Mg2SiGeN4 (space group Pc), +1.5% biaxial strain in the (010) plane by DFT (PBEsol) => ΔE vs. the undeformed cell 4.849 meV atom⁻¹, mean in-plane normal stress in the tension-positive convention 4.625 GPa
ordered CsCl0.5Br0.5 (space group P4/mmm), +2.4% equibiaxial strain in (001) by DFT (PBEsol) => ΔE vs. the undeformed cell 4.086 meV atom⁻¹, mean in-plane normal stress in the tension-positive convention 0.863 GPa
Cu2O (space group Pn-3m), +0.75% uniaxial strain along [001] by LDA+U => ΔE vs. the undeformed cell 0.027 meV atom⁻¹, uniaxial stress (tension positive) 0.124 GPa
Bi2O2Se (space group I4/mmm), +1.6% equibiaxial strain in (110) by DFT (PBEsol) => ΔE vs. the undeformed cell 4.473 meV atom⁻¹, mean in-plane normal stress in the tension-positive convention 2.533 GPa
ordered TiSTe0.75Se0.25, ultrathin sheet, in-plane εxx = εyy = +1.2% by DFT-LDA => ΔE vs. the undeformed cell 2.387 meV atom⁻¹, mean in-plane stress (σxx + σyy)/2 (negative in compression) 0.718 N/m
cubic AlSb, (001) biaxial strain, ε∥ = +3%, ε⊥ = 0 by SevenNet-0 (machine-learned potential) => ΔE vs. the undeformed cell 17.13 meV atom⁻¹, mean in-plane normal stress in the tension-positive convention 2.845 GPa
ordered ZnS0.5Se0.5 (space group P3m1), +1.5% equibiaxial strain in (0001) by Stillinger-Weber (force field) => ΔE vs. the undeformed cell 3.923 meV atom⁻¹, mean in-plane normal stress in the tension-positive convention 1.945 GPa
cubic Na2S, +0.8% equibiaxial strain in (001) by RPBE => ΔE vs. the undeformed cell 0.544 meV atom⁻¹, mean in-plane normal stress in the tension-positive convention 0.435 GPa
B4P2AsSb (space group Pmm2), +1% uniaxial strain parallel to [001] by GFN1-xTB (tight binding) => ΔE vs. the undeformed cell 0.919 meV atom⁻¹, uniaxial stress (tension positive) 2.225 GPa
Fe2Co3Ni3 (space group P-4m2), (001) biaxial strain, ε∥ = +1%, ε⊥ = 0 by PET-OMat-S (machine-learned potential) => ΔE vs. the undeformed cell 2.552 meV atom⁻¹, mean in-plane normal stress in the tension-positive convention 3.658 GPa
TlSbPF (space group R3m), +1.5% uniaxial strain parallel to [1-100] by rev-vdW-DF2 => ΔE vs. the undeformed cell 0.697 meV atom⁻¹, uniaxial stress (tension positive) 0.565 GPa
Zn2ScAl3O8 (space group R-3m), +0.8% equibiaxial strain in (0001) by rigid-ion Morse (force field) => ΔE vs. the undeformed cell 1.536 meV atom⁻¹, mean in-plane normal stress in the tension-positive convention 3.046 GPa